First-principles data

| crystal | space group | method | remark | result |
|---|---|---|---|---|
| cubic Ba$_4$Nb$_3$O$_{12}$Sc | No. 229 | r²SCAN | - | perceptual lightness L* 31; CIELAB red-green coordinate a* -7; b* value -14; chroma (C*$_{ab}$) 16 |
| rhombohedral Sc$_2$Se$_3$ | No. 166 | r2SCAN+rVV10 | elastically unstable | 11 component of the elastic stiffness tensor in Voigt notation 99.4 GPa; 12 component of the elastic stiffness tensor in Voigt notation 24.1 GPa; 13 component of the elastic stiffness tensor in Voigt notation 8.2 GPa; 33 component of the elastic stiffness tensor in Voigt notation 34.6 GPa; 44 component of the elastic stiffness tensor in Voigt notation -5.8 GPa; 14 component of the elastic stiffness tensor in Voigt notation -0.2 GPa |
| trigonal Br$_6$CsLiU | No. 163 | r2SCAN+U | - | m$_e$* in the ab plane 18 m_0 |
| rhombohedral La$_4$ScSe$_8$Y$_3$ | No. 166 | r2SCAN+rVV10 | metallic, and in good metals electrons carry most of the heat | bulk-to-shear modulus ratio 2.20; speed of longitudinal sound waves 4.60 km s⁻¹; transverse elastic wave velocity v$_t$ 2.45 km s⁻¹; average speed of sound 2.73 km s⁻¹; θ$_{Debye}$ 277 K; κ$_{min}$ 0.61 W/m-K |
| AgC2N3 | Pnma | r2SCAN+SOC | - | spin-splitting energy ΔE (VB) 0.00 meV; coefficient α of the SOC-induced valence-band spin splitting 0.00 eV Å; spin-orbit-induced spin splitting in the conduction band 0.00 meV; spin-splitting strength α in the conduction band 0.00 eV Å |
| monoclinic AgBa$_5$ | No. 12 | r²SCAN | - | shear modulus 6.7 GPa; E-modulus 16.6 GPa; Poisson's ratio σ 0.24; D$_{calc}$ 3.97 g/cm3; bulk modulus under hydrostatic loading 10.6 GPa; Ranganathan–Ostoja-Starzewski anisotropy index 0.90 |
| monoclinic Bi$_2$CuIrO$_6$ | No. 14 | HSE06 | - | theoretical VBM–CBM gap 0.6 eV |
| monoclinic Au$_5$PdZr$_6$ | No. 12 | r²SCAN | - | Zr 4d projected DOS at the Fermi level (states/eV per Zr atom) 0.98; Pd 4d projected DOS at the Fermi level (states/eV per Pd atom) 0.22; Au 5d projected DOS at the Fermi level (states/eV per Au atom) 0.12 |